Q: What does r²SCAN+rVV10 give for the reaction [C3H8Si]H* + RuO4 → [C3H8Si]ORuO2(OH)* at a full inhibitor layer of (dimethylamino)trimethylsilane (bound by SiMe3(NMe2) + H* → SiC3H9* + C2H7N; 2.8 per nm²), less one molecule per cell, on amorphous SiO2 with 4.1 OH per nm² (1.45 nm² cell) (remark: not checked against measurements; one patch of a glass that a learned potential made; the slab has a lower form)?
A: The transition-state energy (relative to the separated reactants) is 0.86 eV, the activation barrier (from the adsorbed state) is 1.35 eV and the reaction energy (from the separated reactants to the adsorbed products) is -0.77 eV.